- wurtzite BeO (P63mc), +1.8% shear strain between [11-20] and [0001]: r2SCAN (remark: without LO-TO splitting) ω$_{max}$(Γ) 891 cm⁻¹; vs observed: unstrained BeO (bromellite, P63mc): highest zone-centre phonon = 1097 cm⁻¹ (Raman)
- tetragonal SrAg$_2$Zn$_2$ (I4/mmm): MS-PBEl (remark: doubtful: it includes the strain energy of another functional's geometry) formation enthalpy -0.21 eV atom⁻¹
- L12 Pt$_3$Ga: r2SCAN density of states N(E) averaged over approximately E$_F$ ± 0.2 eV 0.637 states/eV per atom, average band velocity magnitude at E$_F$ 3.659 10⁵ m/s
- tetragonal Mg$_6$SiAl (P4/mmm): HSE06 (remark: doubtful: the k-mesh, or the interpolation on it, may be too coarse) density of states N(E) averaged over approximately E$_F$ ± 0.2 eV 0.344 states/eV per atom